DFT results

CdZnGe2P4 (#82) by HSE → calculated direct band gap 1.91 eV, calculated band gap including spin-orbit coupling 1.84 eV
Fe2Ti3W(PO4)6 (#1) by r²SCAN+U → calculated direct band gap 0.88 eV, calculated band gap including spin-orbit coupling 0.87 eV
K3CrS3 (#12) by HSE → calculated direct band gap 1.19 eV
CeP6N12H4 (#42) by HSE → calculated direct band gap 0.56 eV
TlPdF6 (#2) by HSE → calculated direct band gap 2.31 eV
RbTiBr5 (#44) by HSE → calculated direct band gap 2.99 eV, calculated band gap including spin-orbit coupling 2.88 eV
Na3Ac3US8 (R-3m) by HSE → calculated direct band gap 2.71 eV
Ce2Br5 (#11) by HSE → calculated direct band gap 1.22 eV
Sr4GeSi (#166) by HSE → calculated direct band gap 0.76 eV, calculated band gap including spin-orbit coupling 0.76 eV
Rb3B6O10Cl (R3m) by r²SCAN → calculated direct band gap 6.04 eV
RbLi2Mg2F7 (#139) by HSE → calculated direct band gap 10.04 eV, calculated band gap including spin-orbit coupling 9.72 eV
Tl2ZnPu3O12 (#2) by r²SCAN+U → calculated direct band gap 1.31 eV, calculated band gap including spin-orbit coupling 1.00 eV
C8H8N2O (#2) by HSE → calculated direct band gap 3.67 eV, calculated band gap including spin-orbit coupling 3.44 eV
arsenous iodide (AsI3) (#148) by r²SCAN+rVV10 → calculated direct band gap 2.38 eV, calculated band gap including spin-orbit coupling 2.00 eV; vs experiment: band gap 2.54 eV (single crystal, linear extrapolation to 0 K)
Ba2AlRuO6 (#166) by HSE → calculated direct band gap 2.60 eV
CsCaP3O9 (Pnma) by HSE → calculated direct band gap 7.27 eV, calculated band gap including spin-orbit coupling 7.15 eV